DFT results

Calculations on an oxygen interstitial complexed with an oxygen interstitial in bixbyite In₂O₃ (Ia-3) (in its lowest form at each charge) with HSE (remark: not checked against measurements) yield a relaxation volume (charge state +1, electron reservoir at the VBM) of 18.2 Å^3 and an Ω_rel for q = +1 with EF at the conduction-band minimum of 24.1 Å^3.

With r2SCAN (VASP), we obtain for Se on Ag's site at the coherent twin boundary on (111) in Ag (Fm-3m) a relaxation volume far from the fault of -0.2 Å^3.

With HSE, we obtain for a chlorine dopant on a carbon site in 4H-SiC (in its lowest form at each charge) (remark: the spin is unsure; not checked against measurements) a relaxation volume (charge state +1, electron reservoir at the VBM) of 11.7 Å^3, an Ω_rel for q = +1 with EF at the conduction-band minimum of 12.1 Å^3, a ∂E^f/∂ε_biax, (001) plane, tensile ε > 0, q = +1, EF = VBM of -371 meV/%, a minimum ∂E_form/∂ε over orientations, uniaxial tension along [100] with lateral relaxation, charge state +1, Fermi level at Ev of -160 meV/% and a strain coefficient of the formation energy (tension positive) for uniaxial loading along [100] with free lateral relaxation, most positive over orientations, charge +1, Fermi level at EV of -120 meV/%.

Calculations on a silicon antisite on the nickel site in NiSi₂ (Fm-3m) with GGA-PBEsol (remark: not checked against measurements) yield a relaxation volume ΔV_rel of 9.0 Å^3, a strain derivative of the formation energy under tensile biaxial strain in the (001) plane of -52 meV/% and a ∂E_form/∂ε for [100] uniaxial loading with free lateral relaxation, tensile strain positive of -15 meV/%.

With r²SCAN, we obtain for iron in an interstitial position in diamond cubic Si (Fd-3m) (in the lowest form on its migration path) (remark: this method missed its lab check) a defect relaxation volume for q = 0 of 0.2 Å^3.

With r²SCAN, we obtain for F on N's site next to interstitial H in wurtzite GaN (P63mc) (in its lowest form at each charge) (remark: the pair may not be bound; not checked against measurements) a relaxation volume (charge state +3, electron reservoir at the VBM) of 13.5 Å^3, an Ω_rel for q = +3 with EF at the conduction-band minimum of 30.6 Å^3, a ∂E^f/∂ε_biax, (001) plane, tensile ε > 0, q = +3, EF = VBM of -334 meV/%, a minimum ∂E_form/∂ε over orientations, uniaxial tension along [100] with lateral relaxation, charge state +3, Fermi level at Ev of -132 meV/% and a strain coefficient of the formation energy (tension positive) for uniaxial loading along [100] with free lateral relaxation, most positive over orientations, charge +3, Fermi level at EV of -98 meV/%.

Calculations on Ti vacancy in Al3Ti (I4/mmm) (D022 structure) with r²SCAN yield a ΔV_rel, 256-site supercell of -2.4 Å^3 and a minimum distance between the vacant lattice site and Al of 2.56 Å.

With RPBE, we obtain for a ruthenium-vacancy complex in fcc Cu (in the lowest form on its migration path) (remark: a rival form or path lies close; the same calculation in PBEsol missed its lab check) a relaxation volume ΔV_rel of -1.5 Å^3.

Calculations on a gallium dopant on an aluminum site in wurtzite AlN (P6₃mc) (in its lowest form at each charge) with r²SCAN (remark: not checked against measurements) yield a defect relaxation volume for q = 0 of 2.0 Å^3, a slope of the defect formation energy versus biaxial strain in the (001) plane (tensile positive) for charge state 0 of -28 meV/% and a strain coefficient of the formation energy for uniaxial stress along [100], tension positive, charge state q = 0 of -10 meV/%.

Calculations on a copper dopant on a hafnium site in hafnon (HfSiO₄) (in its lowest form at each charge) with r²SCAN (remark: not checked against measurements) yield a relaxation volume (charge state -2, electron reservoir at the VBM) of 0.8 Å^3 and an Ω_rel for q = -2 with EF at the conduction-band minimum of -7.1 Å^3.

Calculations on Pt on Si's site in beta-Si3N4 (P63/m) (in its lowest form at each charge) with DD-r2SCAN (remark: not checked against measurements) yield a relaxation volume (charge state -1, electron reservoir at the VBM) of 7.8 Å^3 and an Ω_rel for q = -1 with EF at the conduction-band minimum of 5.6 Å^3.

With r²SCAN, we obtain for Fᵢ diffusion in Rh (Fm-3m) (at the highest saddle for diffusion in three dimensions, F next to 6 Rh) (remark: rough, from a coarse k-mesh) a relaxation volume ΔV_rel of 14.9 Å^3.